Computed values

Q: What does DFT (LDA) give for the (10-10) surface of YPt2Al (P63/mmc) (7.5 Å film) (remark: doubtful: it includes the strain energy of another functional's geometry)?
A: The γ_surf is 2.25 J/m2.

Q: What does DFT-r2SCAN give for LiBa2CuP2 (P-6m2)?
A: The hole conductivity effective mass (directional harmonic mean) is 0.225 m0.

Task: estimate the PBEsol+D3(BJ) result for a neutral gallium monovacancy (site 1 of 3) in ordered Ga₀.₅Al₀.₅As (No. 156) (48-site supercell, all Δμ = 0 relative to the elemental phases) (remark: doubtful: it includes the strain energy of another functional's geometry).
Answer: formation energy 3.51 eV

Q: What does OFR2 give for tungsten incorporated on the molybdenum sublattice (site 1 of 3) in Ti-Mo-Al compound TiMo₃Al₁₂ (No. 8) (substitution level 1/6) (remark: doubtful: the average over energy may be far from the value at the Fermi level itself, and can even change the other way)?
A: The mean density of states in a window of roughly ±0.4 eV centred on EF is 0.380 states/eV per atom.

Q: What does r²SCAN+D3(BJ)-ATM give for a neutral silver interstitial in calcium silver nitride (Ca₆Ag₁₆N) (No. 229) (supercell size: 46 atoms)?
A: The mean density of states in a window of roughly ±0.4 eV centred on EF is 0.344 states/eV per atom.

Q: What does PBEsol+U give for a neutral oxygen monovacancy (next to 2 Ti and 1 W) in hafnium tungsten titanium oxide (HfWTi₂O₈) (No. 65) (supercell size: 24 atoms)?
A: The mean density of states in a window of roughly ±0.4 eV centred on EF is 0.404 states/eV per atom.

Task: estimate the DFT-PBEsol result for the (11-20) face of platinum silver boride (Pt₂AgB) (No. 160) (slab thickness = 7.6 Å).
Answer: mean density of states in a window of roughly ±0.2 eV centred on EF 0.408 states/eV per atom

Task: estimate the DFT-PBEsol result for a neutral O vacancy (site 6 of 6) in Ti3VO6 (Pm) (30-atom cell).
Answer: mean density of states in a window of roughly ±0.4 eV centred on EF 0.474 states/eV per atom, spin polarisation in the vicinity of the Fermi level 0.80 %, cell spin magnetic moment 0.586 μB and largest on-site spin moment 0.320 μB